Simulation summary

When an As interstitial in α-quartz germanium dioxide [P3₁21] (with the pure elements as reservoirs) is calculated with HSE06 (remark: a lower state may be missing; an unsure finite-size correction; not checked against measurements), the formation energy with Fermi level at valence band top (charge +5) is -6.56 eV. When Be on a lattice site in cubic carbon [Fd3̄m] (net spin 3 μB at charge +1 and 2 μB at charge 0) is calculated with r²SCAN (remark: the spin is unsure; one charge would lose its carrier to a band; this method missed its lab check), the transition level above valence band (+1/0) is -0.14 eV and the transition level below conduction band (+1/0) is 4.49 eV. We ran LAK + defect scattering theory on Ti on Cu's site in Cu [Fm-3m] and found that its residual resistivity in the dilute limit is 11.4 μΩ cm per at.%. When the reaction CHCHCHCCHCHO* + O* → CHCHCHCCHCO* + OH* on Ir(111) is calculated with harmonic transition-state theory on r²SCAN+rVV10//rev-vdW-DF2 (remark: the same calculation in rev-vdW-DF2 missed its lab check on barriers), the log10 of the forward rate constant in s⁻¹ (200 °C, per site at unit coverages) is -4.2, the log10 of the forward rate constant in s⁻¹ (300 °C, per site at unit coverages) is -1.2, the log10 of the forward rate constant in s⁻¹ (400 °C, per site at unit coverages) is 1.0 and the log10 of the backward rate constant in s⁻¹ (300 °C, per site at unit coverages) is -4.0.